DFT results

Q: What does r2SCAN meta-GGA give for Mn at the Σ9 (114)[1-10] symmetric tilt grain boundary in bcc Mo (substituting on the most open Mo site, one solute atom per 0.84 nm²) (remark: this method missed its lab check)?
A: The solute binding energy relative to a substitutional site in bulk Mo, negative if bound is -0.45 eV.